Crystal, Space group, Case, Functional, Total energy in the local density approximation minus that of the lower structure in the attempt's report [meV/atom]
rhombohedral Sc₂S₃, R3̄, compare: structure, LDA against the same structure relaxed again, 32